## BaCd(CO<sub>3</sub>)<sub>2</sub> (R-3, #148)
r2SCAN+SOC results
r2SCAN gap with the coupling: 4.18 eV